{"compound": "bimolecular gas-phase exchange Al(CH₃)₂Cl + SiH₂Cl₂ → AlH(CH₃)Cl + SiHCl₂CH₃", "method": "PBE0-D3(BJ)//ωB97X-D3(BJ)", "remark": "not checked against measurements", "ΔH of reaction at 298 K [kJ mol⁻¹]": -11.2}
{"compound": "the reaction CH2C(CH)N* → CH2CCH* + N* on Ni/Si-terminated NiSi(010) (axes b < a < c)", "method": "harmonic transition-state theory on RPBE//rev-vdW-DF2", "log10 k_fwd (s⁻¹) at 200 °C": 0.0, "log10 k_fwd (s⁻¹) at 300 °C": 2.4, "log10 k_fwd (s⁻¹) at 400 °C": 4.1, "log10 of the reverse rate coefficient in s⁻¹ per surface site at 300 °C, for unit coverages of the reacting species": -5.3}